Computed values

At the r2SCAN meta-GGA level, Re at the Σ5 (210)[001] symmetric tilt grain boundary in bcc Mo (one solute atom per 0.89 nm²) (remark: not checked against measurements) shows a surface segregation energy from a substitutional site in bulk Mo, solute left at its as-cleaved site (negative if bound) of 0.00 eV.